Within r²SCAN+rVV10, pseudomorphic W on TiN(111), θ_O = 1 ML on the sites of the next N plane is found to have a lesser of the two principal misfit strains, relative to the layer's own bcc (110) (positive if stretched) of -5.5 %, an ε$_1$ relative to its own bcc (110) (principal misfit strains ε$_1$ ≥ ε$_2$, tension positive) of 15.7 % and a lattice mismatch strain of the film against fcc (111) at the same volume per atom (positive if the film is stretched) of 6.0 %.